Calculated properties

HCOOH* → HCOO* + H* on Ru(0001) at a DMPD precoverage of 1.3 nm⁻², 1.59 nm² cell, dmpd: 2,4-dimethylpentadienyl | r2SCAN+rVV10//rev-vdW-DF2 (remark: the same calculation in rev-vdW-DF2 missed its lab check on clean surfaces' barriers) | forward activation barrier from the adsorbed reactant: 0.13 eV | activation energy of the reverse reaction from the separately adsorbed products: 1.52 eV
SrTiO3 (amorphous), reaction Ti-O + H2 → Ti-H + H-O of one molecule with one Ti-O bond, lowest found in a search over such bonds | rev-vdW-DF2 on r2SCAN+rVV10 geometries (remark: the same calculation in r2SCAN+rVV10 missed its lab check on reaction energies; a learned potential made the glass; the search is unsure in glasses with a metal; reducing the cations instead may be far more favourable; the attacked bond doesn't fully break) | energy change on reaction, starting from the free gas and the gas-free glass (negative when favoured): 0.27 eV
gaseous Si(OMe)3(Me-amd), name: (N,N'-dimethylacetamidinato)trimethoxysilane | binary-encounter-Bethe (BEB) theory on Hartree-Fock orbitals with an ωB97M-V threshold (remark: not checked against measurements) | total electron impact ionisation cross-section at 10 eV: 0.347 Å² | total electron impact ionisation cross-section at 12 eV: 0.830 Å² | total electron impact ionisation cross-section at 15 eV: 2.73 Å² | total electron impact ionisation cross-section at 20 eV: 8.15 Å² | total electron impact ionisation cross-section at 30 eV: 17.5 Å² | total electron impact ionisation cross-section at 50 eV: 26.1 Å²
reaction Al(N(CH3)2)(Me-amd)* → Al(N(CH3)2)* + Me-amd* on Al-terminated NiAl(100), Me-amd: N,N'-dimethylacetamidinate | r2SCAN+rVV10//rev-vdW-DF2 (remark: this method puts whole depositions too far uphill) | energy of reaction with all species adsorbed separately: -0.08 eV
an extra Ru atom in amorphous As2Se3, mean over cells' lowest sites | r2SCAN (remark: not checked against measurements; a learned potential made the glass; the guest binds to a flaw of the glass in some cells) | double donor level (+/2+) above Ev: 0.17 eV | donor level (0/+) above Ev: 0.32 eV | acceptor level (−/0) above Ev: 0.84 eV
cubic ZnS (F-43m) with Al/(Al+Zn) = 6.25% (1.6×10²¹ cm⁻³), periodic array of neutral dopants, at the undoped r2SCAN lattice, no spin-orbit coupling | LAK on r2SCAN geometries (remark: not checked against measurements) | free-electron density normalized to the dopant density (n/N_dop): 1
SrF2(111) surface, reaction Sr(NH2)2* → Sr vacancy + Sr(NH2)2(g) at a top Sr atom (originally bonded to 7 F), 1.29 nm² cell | ωB97M-V//r2SCAN+rVV10 (remark: not checked against measurements) | ΔE_des of the etch product: 6.23 eV
reaction ZrCp2Cl2* + H* → ZrCpCl2* + CpH* on Si-terminated ZrSi2(021) (axes c < a < b) | optB88-vdW//rev-vdW-DF2 (remark: the same calculation in rev-vdW-DF2 missed its lab check; the barrier may be far too high, as the path may not begin at the reactant's lowest pose; DFT didn't follow the whole path) | energy barrier measured from the isolated adsorbed reactants: 1.54 eV
near-interfacial oxygen vacancy in the Si2N2O/Si(001) system, 1.9 Å into the amorphous Si2N2O from interface 1, at a site bonded to 2 Si | HSE06 (remark: one site in one model; this method missed its lab check) | isotropic 29Si hyperfine parameter at the most spin-polarized atom in charge state +1: -898.9 MHz
clean Mo(110), O atom (in C11H10Co2O5; bonded to C, and to 2 Mo of the surface) of the adsorbed product of the step CCTBA → CO* + C11H10Co2O5* (CCTBA dissociates at its Co-C bond), coverage 0.89 per nm² | r2SCAN on r2SCAN+rVV10 geometries (remark: the product may have lower forms) | ground-state q_Bader(O): -1.14 e | Bader charge on core-ionised O, counting the hole's positive charge: -0.76 e | Bader electrons gained by the adsorbate upon core-hole creation (overestimates the charge transfer): 0.86
adsorbate-free AlAs(001)-c(4×4)β, reaction HCl(g) → Cl* + H* (dissociative adsorption) at the two atoms of one dimer (bare As and bare As), the dimer is the middle one of its block, 1.28 nm² cell | RPBE//r2SCAN+rVV10 (remark: r2SCAN+rVV10 missed its lab check on barriers) | E(TS) − E(adsorbed reactants): 1.01 eV | TS energy relative to isolated reactants: 1.08 eV | ΔE‡_rev: 0.17 eV | overall Ea (max. rise from any state to a later state): 1.08 eV
α-cristobalite SiO2(101) with 2.4 OSiMe3 and 2.4 OH per nm², band of the symmetric C-H stretch of CH3 bonded to Si (the higher in wavenumber of 2 such; 2 modes per cell) at the reacting site after the step O-H* + HfCl4 → O-HfCl3* + HCl, 1.6 nm² cell | rev-vdW-DF2 (remark: not checked against measurements; one of several forms of this termination; the product may have lower forms) | out-of-plane IR intensity per cell: 3.2 km/mol
polar orthorhombic (Pca21) Hf0.5Zr0.5O2 with Y on 12.5% of the cation sites and F on 6.25% of the anion sites, stress-free, one quasi-random Hf14Zr14Y4O60F4 cell, uniform polarization reversal through the tetragonal structure | r2SCAN+rVV10 (remark: the tetragonal structure is distorted) | mean distance moved by the anions relative to the cations: 0.550 Å | average dynamical charge per anion along the switching path: -1.82 e
sapphire (alumina), fluorine–zirconium complex (F_O–Zr_Al), charge -1, spin 1/2, about C1 symmetry, nucleus: Al with 5 O at 1.89 to 2.05 Å, 3.06 Å from the atom with the most spin | HSE06 (remark: the isotropic part lacks core polarization) | smallest-magnitude principal component of A(²⁷Al): -31.7 MHz | principal ²⁷Al hyperfine coupling of second-largest magnitude: -37.7 MHz | aluminum-27 A-tensor principal value with the largest magnitude: -42.0 MHz
As dangling bond (back-bonds to one As, one Ga and one In) near Al2O3 on In0.5Ga0.5As(001) with an As-terminated surface, 1.4 Å into the In0.5Ga0.5As from interface 2, the lower As-terminated (001) face of In0.5Ga0.5As against Al2O3, total charge 0, reaction: As-H → H in one of that atom's back bonds | RPBE + transition-state theory with a kT/h prefactor (remark: one path at one site in one model; the bonds that change differ from those named; not checked against measurements) | log10 of the ZPE-corrected reverse rate constant in s⁻¹ at 125 °C: -1.6 | log10 of the ZPE-corrected reverse rate constant in s⁻¹ at 400 °C: 4.6
substitutional Sn on an Zn site near the amorphous Al2O3/amorphous InGaZn4O7 interface, 1.4 Å into the amorphous InGaZn4O7 from interface 2, at a site bonded to 4 O | HSE06 (remark: one site in one model; includes a wider rearrangement of the stack; not converged with the cell's size; this method missed its lab check) | effective correlation energy U_eff at charge state +1: -0.93 eV
InN(0001) surface with spectator H adatoms away from the reaction site, reaction NH2* + H* → NH3(g) (recombinative desorption) at two neighbouring top atoms (In-NH2 and In-H), H on three top atoms in four, 1.30 nm² cell | transition-state theory on HSE06-D3(BJ)//r2SCAN+rVV10 (remark: r2SCAN+rVV10 missed its lab check on barriers; the surface rearranged as it relaxed) | log10 of the rate coefficient for crossing the barrier, in s⁻¹, at 400 °C: 3.7 | log10 of the rate coefficient for crossing the barrier, in s⁻¹, at 550 °C: 5.6 | log10 of the rate coefficient for crossing the barrier, in s⁻¹, at 700 °C: 6.9
CC(CF3)O adsorbate on Ir(100) | r2SCAN+rVV10//rev-vdW-DF2 (remark: the same calculation in rev-vdW-DF2 missed its lab check) | E_form using CH4, H2O, HF and H2 gases as references: 5.17 eV
bare GaN(10-10), C atom (bonded to H, 2 C and Mg; one of 4 alike) of intact adsorbed MgCp2, coverage 1.01 per nm² | HSE06 ΔSCF on r2SCAN+rVV10 geometries (remark: its lab check passed, but had no case like this; partly dissociated, with a bond stretched by over 18%) | EB(C 1s) (adsorbate-free surface E_vac = 0, calibrated to one experimental line): 289.73 eV
Fe bulk (Im-3m), etch reaction Fe(s) + 2 HCl(g) + 2 NH3(g) → FeCl2(NH3)2(g) + H2(g) | RPBE//r2SCAN+rVV10 (remark: only r2SCAN+rVV10 has a lab check's verdict) | overall reaction energy per atom removed: -1.00 eV
180°-twisted (antiparallel) MgBr2 bilayer whose stacking slides from AbC AcB to AbC BaC, sites lettered from the bottom, anions in capitals | optB86b-vdW (remark: not checked against measurements; sensitive to the choice of valence shells) | interlayer BE: 15.81 meV/Å² | energy barrier for interlayer sliding: 11.17 meV per unit cell | interlayer slip barrier per unit interface area: 0.881 meV/Å² | interlayer shear strength: 201 MPa
reaction [Hf(OH)2(H2O)6]²⁺ + C7H6O3 ⇌ [Hf(C7H4O3)(H2O)6]²⁺ + 2 H2O in aqueous solution, ligand, in any protonation state: salicylate | ωB97M-V/SMD//B3LYP-D4 with 12 explicit outer waters (remark: not checked against measurements, and ωB97M-V/SMD's mean absolute error on binding constants is 2.5 log units) | base-10 logarithm of the equilibrium constant at 25 °C: 10.2 | standard reaction free energy ΔG° at 25 °C: -58.0 kJ/mol
ordered Hf0.5Zr0.5O2 (Pc), scandium–tantalum complex (Sc_Hf–Ta_Hf), polar orthorhombic phase, Hf and Zr in alternate (001) planes, charge 0 | r2SCAN (remark: such values missed their lab check) | initial-state chemical shift of the oxygen 1s binding energy for one atom 1.2 Å from the centre of the defect, referenced to the perfect lattice: -0.04 eV | initial-state chemical shift of the oxygen 1s binding energy for one atom 1.3 Å from the centre of the defect, referenced to the perfect lattice: 0.23 eV | initial-state chemical shift of the oxygen 1s binding energy for one atom 2.3 Å from the centre of the defect, referenced to the perfect lattice: 0.26 eV | initial-state chemical shift of the oxygen 1s binding energy for one atom 2.7 Å from the centre of the defect, referenced to the perfect lattice: -0.23 eV | initial-state ΔBE(O 1s) w.r.t. perfect crystal (one atom at r = 2.9 Å from defect center, 3rd highest value of 3 site types at this r): -0.22 eV | initial-state O 1s core-level shift (ΔBE) from pristine bulk for one atom in the shell 2.9 Å from the defect center, ranked 2nd of the shell's 3 site classes by decreasing value: -0.16 eV
CaF2 (Fm-3m), vacancy of F, net spin 1 μB at charge 0 and 0 μB at charge -1 | r2SCAN (remark: such barriers missed their lab check, and real ones can be far lower) | classical activation energy for electron capture at charge 0, from the CC diagram: 0.07 eV | Marcus barrier height for electron trapping at the defect with charge 0: 0.08 eV